In4BAs5 in Imm2 | DFT-PBEsol | G_H: 29.41 GPa | Young's modulus E in the Hill approximation: 76.19 GPa | ν_VRH: 0.295 | empirically estimated Vickers hardness: 4.441 GPa | longitudinal wave velocity of the polycrystalline aggregate: 4.222 km/s | speed of sound (shear waves, polycrystal): 2.276 km/s
Ti2Mo in #69 | hybrid DFT (HSE06) (remark: doubtful: it includes the strain energy of another functional's geometry) | formation energy per atom: 0.0 eV/atom
BN in F-43m, -2.4% uniaxial strain along [001] | DFT (r2SCAN) | lowest zone-centre optic mode frequency (negative when imaginary): 1053 cm⁻¹ | κ_l,avg (300 K): 903.0 W m-1 K-1 | κ_L perpendicular to c at 300 K: 911.0 W m-1 K-1 | κ_ph ∥ c at 300 K: 886.9 W m-1 K-1 | directionally averaged lattice thermal conductivity at 300 K without isotope scattering: 2017 W m-1 K-1 [observed: unstrained BN (cubic, F-43m): thermal conductivity = 6 W/(cm K) (polycrystal), thermal conductivity = 740 W/(m K) (296 K); unstrained BN (zincblende, F-43m): thermal conductivity = 7.6 W/(cm K), or 760 W/(m K) (298 K)]
Rb2LiBi in #63 | hybrid DFT (HSE06) | conduction-band effective mass: 0.13 m₀
HfAg5 in #123 | PET-OMat-S (machine-learned potential) | elastic stiffness c44: 44.26 GPa | ν_VRH: 0.386 | longitudinal wave velocity of the polycrystalline aggregate: 3.323 km/s | speed of sound (shear waves, polycrystal): 1.434 km/s | elastic Debye temperature θ_D: 182.7 K
GdInAl3 in #107 | DFT-PBEsol (remark: not the ground state) | formation energy per atom: -0.2 eV/atom
ordered RbCaAs0.5Sb0.5 in #99 | DFT (r2SCAN) (remark: without LO-TO splitting) | highest phonon wavenumber at q = 0 (without LO–TO splitting): 211 cm⁻¹
Pb4CdTeSe4 in #87 | BEEF-vdW | formation energy per atom: -0.5 eV/atom